r2SCANh run on GeP6Si2Zn3 (C2) finished: computed band gap = 1.39 eV
rSCAN run on Al4P4SZn (R3m) finished: CBM effective mass = 0.35 mₑ